Q: What does r²SCAN give for TiMnRuSi (#216)?
A: The average DOS within approximately ±0.4 eV of the Fermi level is 0.647 states/eV per atom, the spin polarization P close to the Fermi level is -90.93 % and the largest local magnetic moment (spin contribution) is 1.211 μB.

Q: What does r2SCAN+rVV10 give for Sr3AlO (Pm-3m)?
A: The calculated E_g is 0.00 eV.

Task: estimate the HSEsol result for a (010)-oriented surface of Cu₂CdGeSSe₃ (#8) (4.0 Å thick film).
Answer: ionisation energy 6.27 eV

Q: What does MS-PBEl give for a Se_{S} center in Rh₃Bi₂S₂ (#199) (1 of 8 replaced)?
A: The average DOS within approximately ±0.4 eV of the Fermi level is 0.485 states/eV per atom.

Q: What does r²SCAN give for a neutral V_{Ag} center in Sc₂AgAl₂ (#127) (pure-element reservoirs, 30-atom supercell)?
A: The defect formation enthalpy ΔH_f is 1.82 eV.

Task: estimate the GGA-PBEsol result for the (11-20) surface of KRuTeO6 (P312) (7.8 Å film) (remark: not the ground state).
Answer: total magnetic moment per atom 0.12 μB/atom

Q: What does OFR2 give for a neutral V_{Zn} center (next to 3 S and 1 Se) in Cd₂Zn₃S₂Se₃ (#8) (30-atom host supercell) (remark: doubtful: the moment doesn't fit the electron count, so bands are partly filled on this k-mesh)?
A: The total magnetization of the cell is 0.861 μB and the largest local magnetic moment (spin contribution) is 0.118 μB.

Q: What does r2SCAN+rVV10 give for a neutral Hᵢ center in KVS₂O₈ (#12) (36-atom host supercell)?
A: The total magnetization of the cell is 7 μB and the largest local magnetic moment (spin contribution) is 1.925 μB.

Q: What does GGA-PBEsol give for Ba₃CaMg₄P₄H₄ (#107)?
A: The volume per atom is 20.2 Å³ per atom.

Q: What does GGA-PBEsol give for a neutral V_{Hf} center in Hf₃Ta₂Ge₃ (#193) (32-atom host supercell)?
A: The average DOS within approximately ±0.4 eV of the Fermi level is 0.460 states/eV per atom.

Q: What does LDA give for ZnCd₄Se₂S₃ (#5) (remark: doubtful: it includes the strain energy of another functional's geometry)?
A: The heat of formation is -0.64 eV atom⁻¹.

Q: What does PET-OMat-S (machine-learned potential) give for a Se_{As} center (4-fold site) in Ca₂AgCu₄As₃ (#21) (1 of 9 replaced)?
A: The substitution energy is -0.14 eV.

Task: estimate the HSE03 result for a thin (100)-oriented layer of IrB (approximately 8 Å thick, with Pt on the outermost Ir sites).
Answer: average DOS within approximately ±0.2 eV of the Fermi level 0.239 states/eV per atom

Task: estimate the rev-vdW-DF2 result for 1T-PtSe2 (P-3m1) (remark: doubtful: the average over energy may be far from the value at the Fermi level itself, and can even change the other way).
Answer: average DOS within approximately ±0.4 eV of the Fermi level 0.285 states/eV per atom

Q: What does HSE06+D3 give for a sheet of Bi2STeI2 (Pm) (3 layers) (remark: doubtful)?
A: The electron affinity χ is 5.38 eV.

Q: What does N12 give for a neutral S-on-Se antisite in Pb4S3Se (Fmm2) (32-atom cell)?
A: The calculated maximum gap around the Fermi energy is 0.480 eV and the calculated gap between the highest occupied and lowest unoccupied levels is 0.480 eV.

Task: estimate the HSE06+D3 result for a free-standing 2D crystal of SnSSe (#15) (3-layer).
Answer: energy of cleavage 0.22 J m⁻²

Q: What does HSE give for Ca₃Ni₂O₆ (#139)?
A: The largest local magnetic moment (spin contribution) is 0.881 μB.

Q: What does r²SCAN give for a neutral S vacancy in CdHgS2 (I-42d) (32-atom cell)?
A: The avg. 1NN radial relaxation around the defect (+ outward, − inward) is -0.145 Å and the max. displacement of host atoms is 0.817 Å.

Q: What does r2SCAN+SOC give for Y₅Ru₄Ga (#123)?
A: The calculated E_g is 0.00 eV.

Q: What does BEEF-vdW give for the (010) surface of La2ZnTiO6 (P21/c) (5.6 Å film)?
A: The ionisation energy is 5.51 eV.

Task: estimate the r²SCAN result for a (112̄0)-oriented surface of NaCu₄S₄ (#164) (7.5 Å thick film).
Answer: average DOS within approximately ±0.2 eV of the Fermi level 0.342 states/eV per atom

Q: What does r²SCAN give for LaY₂Li₃ (#123)?
A: The unit-cell parameter a is 3.769 Å, the c-axis lattice parameter is 11.59 Å, the ρ is 3.405 g/cm^3, the nearest-neighbor distance averaged over all atoms is 3.271 Å and the average distance from Li to its 13 nearest neighbors is 3.472 Å.

Task: estimate the HSE result for a neutral Hg vacancy in Cu2HgO4 (I41/amd) (28-atom cell) (remark: doubtful).
Answer: calculated maximum gap around the Fermi energy 0.753 eV